Computed values

HSE06 (relaxed in HSE06) predicts that O_i in amorphous InGaZnO4 with a low mass density of 5.53 g/cm³ (at a site where it rests at charge 0 as a peroxide ion, with O bonded to Zn at 1.89 Å, In at 2.10 Å, and O bonded to Ga at 1.88 Å, Zn at 2.13 Å) (remark: a learned potential made the glass; not checked against measurements, and a related check on crystals missed; one site in one model; includes a lasting rearrangement of the glass) has an effective correlation energy U_eff of -0.66 eV.

ωB97M-V//r²SCAN+rVV10 predicts that the reaction O-H* + Ru(tmm)(CO)3 → O-Ru(CO)3(tmm·H)* (Ru(tmm)(CO)3 = tricarbonyl(trimethylenemethane)ruthenium) at a full inhibitor layer of trimethoxy(propyl)silane (bound by Si(nPr)(OMe)3 + H* → SiC5H13O2* + CH4O; 2.8 per nm²), less one molecule per cell, on amorphous SiO2 with 4.1×10¹⁴ OH/cm² (supercell area of 1.45 nm²) (remark: not checked against measurements; one patch of a glass that a learned potential made; the slab has a lower form) has a reaction energy before product desorption, relative to the separated reactants of -0.52 eV.

r²SCAN+rVV10 gives the reaction O-H* + HfCpCl3 → O-HfCl3* + CpH (HfCpCl3 = trichloro(cyclopentadienyl)hafnium) on TiN(111) + 1 ML O (next-layer N sites) + 1/3 ML H (on O) (supercell area of 0.93 nm²) a d(Hf–O) of the new bond in the product of 2.18 Å.

PBEsol predicts that monoclinic (P21/c) HfO2 with Al on 6.25% of the cation sites and compensating vacancies on 1.56% of the O sites (clamped to the polar phase's (111) plane at -1% biaxial strain, in its own lowest orientation, one quasi-random Hf30Al2O63 cell) (remark: not checked against measurements; the monoclinic phase is strongly distorted) has an energy referenced to the polar Pca21 film of -5.2 meV per formula unit.